(31-42)-oriented Pt4PbGe6P6 surface in R-3, rhombohedral by DFT (PBEsol) => surface energy 1.29 J/m2
(310)-oriented LiCa3O surface in Pm-3m, cubic by r2SCAN meta-GGA => surface energy 0.56 J/m2
PdAlSi in F-43m, (111) surface by r2SCAN meta-GGA => surface energy 1.27 J/m2
Ca3PbSe4 in Pm-3m, (310) surface by r²SCAN+rVV10 => surface energy 0.65 J/m2
SiPF7 in P1, (1-10) surface by r²SCAN+rVV10 => surface energy 0.09 J/m2
(010)-oriented HgZn2Te3 surface in Cc, monoclinic by r2SCAN meta-GGA => surface energy 0.23 J/m2
(001)-oriented lanthanum oxybromide surface in P4/nmm, tetragonal by r2SCAN meta-GGA => surface energy 0.09 J/m2
(210)-oriented PdGeTe surface in P213, cubic by r²SCAN+rVV10 => surface energy 0.96 J/m2
(112)-oriented Zr2Al5Si surface in C2/m, monoclinic by r2SCAN meta-GGA => surface energy 1.55 J/m2
Ba2Ru3O9 in I23, (110) surface by r2SCAN meta-GGA => surface energy 0.93 J/m2
(331)-oriented Heusler Co2MnSi surface in Fm-3m, cubic by r2SCAN meta-GGA => surface energy 2.65 J/m2
CaLaRu in P4/mmm, (113) surface by r2SCAN meta-GGA => surface energy 0.47 J/m2
(111)-oriented Rb2GeBr6 surface in Fm-3m, cubic by r²SCAN+rVV10 => surface energy 0.16 J/m2
(111)-oriented Ba2AuP surface in Fm-3m, cubic by r²SCAN+rVV10 => surface energy 0.67 J/m2
(0001)-oriented GdTa3O6 surface in P6322, hexagonal by r2SCAN meta-GGA (remark: may be polar) => surface energy 1.89 J/m2
(010)-oriented Hf5Zr2N2 surface in C2/m, monoclinic by r2SCAN meta-GGA => surface energy 1.70 J/m2
(013)-oriented Cs4Be2SnGeTe8 surface in F222, orthorhombic by r²SCAN+rVV10 => surface energy 0.21 J/m2
(110)-oriented GaAl3N4 surface in Pmn21, orthorhombic by r2SCAN meta-GGA => surface energy 2.34 J/m2
LiGe2Br5 in Imm2, (011) surface by r²SCAN+rVV10 => surface energy 0.15 J/m2
(10-10)-oriented NbTeI surface in P31m, trigonal by r²SCAN+rVV10 => surface energy 0.51 J/m2
(011)-oriented Ni3Si2 surface in Pmmn, orthorhombic, NM calculation by r2SCAN meta-GGA => surface energy 1.79 J/m2
CuAlO2 in Pna21, (100) surface by r2SCAN meta-GGA => surface energy 1.24 J/m2
(100)-oriented ScSbO4 surface in I-4m2, tetragonal by r2SCAN meta-GGA => surface energy 1.19 J/m2
(221)-oriented Lu2UO6 surface in C2/c, monoclinic by r2SCAN meta-GGA => surface energy 1.05 J/m2